DFT results

At the RPBE//rev-vdW-DF2 level, HfH(NH2)CpCl adsorbed on Hf/N-terminated HfN(100) (remark: the same calculation in rev-vdW-DF2 missed its lab check) shows a ΔE$_{form}$, energy zero set by solid Hf and CH$_4$, HCl, NH$_3$ and H$_2$ gases of 1.62 eV.

According to rev-vdW-DF2, HCOO adsorbed on Ru(0001) precovered with 2.9 CH2CHCH2 per nm² (1.02 nm² cell) (remark: this method missed its lab check on clean surfaces) has a reaction energy to form it from the gases H$_2$O, CH$_4$ and H$_2$ of 0.51 eV and a change in adsorbate binding energy from the clean surface (positive = weakened, negative = strengthened) of -0.17 eV.

At the RPBE//rev-vdW-DF2 level, Rh(100) with adsorbed CHCHCCHCHCHCCH (remark: the same calculation in rev-vdW-DF2 missed its lab check) shows a ΔE$_{form}$ (ref. CH$_4$(g) and H$_2$(g)) of 9.16 eV.

According to rev-vdW-DF2, NiCp adsorbed on Ni/Si-terminated NiSi(111) precovered with 10.4 O per nm² (1.16 nm² cell) (remark: this method missed its lab check on clean surfaces; the layer has a lower arrangement that the search missed; the search may have missed a lower arrangement of the layer; may include a further rebuilding of the surface) has a formation energy relative to Ni(s), CH$_4$(g) and H$_2$(g) of 4.89 eV and a change in adsorbate binding energy from the clean surface (positive = weakened, negative = strengthened) of 0.82 eV.

According to RPBE//rev-vdW-DF2, CH$_2$OH on acac-precovered Mo(321) (1.8 acac/nm²) (1.67 nm² cell, acac: acetylacetonate) (remark: the same calculation in rev-vdW-DF2 missed its lab check on clean surfaces; the layer has a lower arrangement that the search missed) has a reaction energy to form it from the gases CH$_4$, H$_2$O and H$_2$ of 1.16 eV.

At the HISS level, a Ga vacancy near the interface of Al2O3 on As-terminated In0.5Ga0.5As(001) (5.4 Å into the In0.5Ga0.5As from interface 1, the upper As-terminated (001) face of In0.5Ga0.5As against Al2O3, at a site bonded to 4 As, Fermi level at the VBM of In0.5Ga0.5As, against α-Ga) (remark: one site in one model; not converged with the cell's size; a hybrid's energy for a metal is a doubtful reference; not checked against measurements) shows a ΔH$_f$ (q = -1) of 4.14 eV.

At the rev-vdW-DF2 level, Ir(PF$_3$) adsorbed on an IrSi(011) slab (axes b < a < c), Si-terminated and precovered with 10.2 P per nm² (1.57 nm² cell) (remark: this method missed its lab check on clean surfaces) shows a reaction energy to form it from solid iridium and gaseous HF, PH$_3$ and H$_2$ of -2.78 eV and a change in adsorbate binding energy from the clean surface (positive = weakened, negative = strengthened) of -0.37 eV.

At the RPBE//rev-vdW-DF2 level, SiH$_2$Cl on CoSi$_2$(111), Si-terminated, precovered with iPr-amd (1.3 nm⁻²) (1.49 nm² cell, iPr-amd: N,N'-diisopropylacetamidinate) (remark: the same calculation in rev-vdW-DF2 missed its lab check on clean surfaces) shows a reaction energy to form it from the gases SiH$_4$, HCl and H$_2$ of -0.34 eV.

According to RPBE//rev-vdW-DF2, MoCp2 adsorbed on Si-terminated Mo5Si3(110) (remark: the same calculation in rev-vdW-DF2 missed its lab check) has a formation energy relative to Mo(s), CH$_4$(g) and H$_2$(g) of 12.75 eV.

At the r²SCAN+rVV10//rev-vdW-DF2 level, Al(CH$_3$)$_2$ adsorbed on (110)-oriented, Al/Rh-terminated RhAl after prior adsorption of 7.9 CH$_3$ per nm² (1.01 nm² cell) (remark: the same calculation in rev-vdW-DF2 missed its lab check on clean surfaces) shows a formation energy relative to Al(s), CH$_4$(g) and H$_2$(g) of 0.85 eV and a change in adsorbate binding energy from the clean surface (positive = weakened, negative = strengthened) of 1.07 eV.

At the HSE06 hybrid DFT level, H interstitial adjacent to the In-terminated InAs(001)/Al$_2$O$_3$ interface (0.1 Å into the amorphous Al2O3 from interface 2, the lower cation-terminated (001) face of InAs against Al2O3, bonded to 1 O at charge +1, bonded to 1 O at charge -1, Fermi level at the VBM of InAs, against H2 molecules) (remark: one site in one model; includes a wider rearrangement of the stack; the H stays a proton, with its electrons on the stack's own atoms; a charge may be bound only by the small cell; not checked against measurements) shows a ΔH$_f$ (q = 0) of -0.70 eV.

At the r2SCAN meta-GGA level, Ni on Si's site near the interface of pseudomorphic Si0.75Ge0.25 on Si(001) (1.9 Å into the Si from interface 1, at a site bonded to 4 Si, Fermi level at the VBM of Si0.75Ge0.25, against fcc Ni and Si) (remark: one site in one model; not checked against measurements) shows a ΔH$_f$ (q = +2) of 2.11 eV, a ΔH$_f$ (q = +1) of 1.82 eV, a ΔH$_f$ (q = 0) of 1.66 eV, a ΔH$_f$ (q = -1) of 1.92 eV and a ΔH$_f$ (q = -2) of 2.53 eV.

At the HSE06 hybrid DFT level, a C vacancy near the interface of SiO$_2$ on the (1-100) face of 4H-SiC (3.8 Å into the 4H-SiC from interface 2, at a site bonded to 4 Si, Fermi level at the VBM of 4H-SiC, against graphite) (remark: one site in one model; not checked against measurements) shows a ΔH$_f$ (q = +2) of 1.69 eV, a ΔH$_f$ (q = +1) of 3.09 eV, a ΔH$_f$ (q = 0) of 4.62 eV, a ΔH$_f$ (q = -1) of 7.32 eV and a ΔH$_f$ (q = -2) of 10.03 eV.

At the HSE06 hybrid DFT level, O interstitial near the HfO$_2$–Ge(001) interface (1.1 Å into the Ge from interface 1, the upper (001) face of Ge against HfO2, bonded to 2 Ge at charge +2, bonded to 1 Ge + 1 Hf at charge -2, Fermi level at the VBM of Ge, against O2 molecules) (remark: one site in one model; includes a wider rearrangement of the stack; its rebonding leaves an atom further out short of a bond; not converged with the cell's size; its depth differs with its charge; not checked against measurements) shows a ΔH$_f$ (q = -1) of -0.88 eV and a ΔH$_f$ (q = -2) of -0.45 eV.

At the DD-PBE0 level, F interstitial in amorphous In-Ga-Zn-O (In:Ga:Zn = 4:2:3) (at a site where it rests at charge -1 as a fluoride ion, with F bonded to Zn at 2.05 Å, In at 2.19 Å, In at 2.31 Å, Fermi level at the conduction band minimum, against ½F2) (remark: a learned potential made the glass; not checked against measurements; one site in one model; includes a lasting rearrangement of the glass) shows a charged-state formation energy (q = -1) of -4.28 eV.

According to rev-vdW-DF2, a SiH$_2$I adsorbate on Si-terminated Mo$_3$Si(110) bearing 5.9 I atoms nm⁻² (1.35 nm² cell) (remark: this method missed its lab check on clean surfaces) has a reaction energy to form it from the gases SiH$_4$, HI and H$_2$ of -0.37 eV.